Calculated properties

Compound, Space group, Method, Remark, Enthalpy of formation [eV/atom]
ZrMnGe, No. 139, HSE06, doubtful: it includes the strain energy of another functional's geometry, -0.6